DFT results

intermetallic Nb2IrPd (space group P4/mmm), (110) surface, 4.0 Å film | DFT (LDA) (remark: doubtful) | mean density of states in a window of roughly ±0.2 eV centred on EF: 1.262 states/eV per atom
Li3SrTa4O12 (space group Im-3), Cu substituting for Li, 1 in 6 | DFT-r2SCAN | substitution energy: 3.5 eV
intermetallic MgAg8In2 (space group C2/m) | DFT (LDA) | mean density of states in a window of roughly ±0.4 eV centred on EF: 0.277 states/eV per atom
intermetallic Co5NiCu (space group R3m), (11-20) surface, 4.9 Å film | DFT-r2SCAN | magnetization M: 1.5 μB/atom